Simulation summary

With transition-state theory on r2SCAN+rVV10, we obtain for HfCl4 adsorbed on amorphous MoO3 with 4.1 OH per nm² (a model of molybdenum's native oxide) (1.46 nm² cell) (remark: not checked against measurements; one patch of a glass that a learned potential made) a molecular desorption activation energy from the local Arrhenius slope at 250 °C of 1.03 eV, a log₁₀ of the Arrhenius prefactor for desorption of the intact molecule, in s⁻¹, at 250 °C of 17.3, a 150 °C rate constant for desorption as the intact molecule, as log10(k/s⁻¹) of 5.0, a 250 °C rate constant for desorption as the intact molecule, as log10(k/s⁻¹) of 7.4, a 350 °C rate constant for desorption as the intact molecule, as log10(k/s⁻¹) of 8.9 and a 450 °C rate constant for desorption as the intact molecule, as log10(k/s⁻¹) of 10.1.

Calculations on W-substituted InGaZnO4 (R3m, 25% of the In sublattice, 3.1×10²¹ cm⁻³) (crystal with separate Ga and Zn layers, neutral dopants in a periodic supercell, undoped r2SCAN lattice parameters, without SOC) with HSE06 on r2SCAN geometries (remark: this method missed its lab check; dopant states pin the Fermi level, so the carrier count is an estimate) yield a rigid-band optical mass m*_opt along c of the undoped crystal at matched electron density of 0.275 m_0 and an optical effective mass perpendicular to the c axis (undoped host, rigid bands, same electron concentration) of 0.274 m_0.

Calculations on a neutral In atom interacting with a neutral Cs atom in vacuum (lowest of the calculated electronic states) with scalar-relativistic r2SCAN yield an E(next) − E(lowest) for the electron configurations found at R = 1 Å of 0.95 eV, an E(next) − E(lowest) for the electron configurations found at R = 1.1 Å of 1 eV, an E(next) − E(lowest) for the electron configurations found at R = 1.8 Å of 0.97 eV, an E(next) − E(lowest) for the electron configurations found at R = 2 Å of 0.94 eV, an E(next) − E(lowest) for the electron configurations found at R = 2.2 Å of 0.92 eV and an E(next) − E(lowest) for the electron configurations found at R = 2.4 Å of 0.90 eV.

With RPBE + transition-state theory with r2SCAN vibrations, we obtain for Si on Hf's site paired with one Hf vacancy in orthorhombic HfSi (Pnma) (remark: the same calculation in r2SCAN missed its lab check on diffusion in compounds; a lower path may exist) a log10 D_d ∥ a (defect diffusivity in cm²/s, T = 300 °C) of -32.6.